Calculated properties

According to DFT (r2SCAN), BiBaO$_2$Cl(130) (Cmcm) (terminated by BiO$_2$Cl over Ba) has a direction-averaged surface stress (tensile positive) of 0.4 N/m.